Computed values

## ordered Mg0.5Hg0.5Al2O4 [F-43m]
PBE0@PBE results
theoretical minimum direct energy gap: 4.821 eV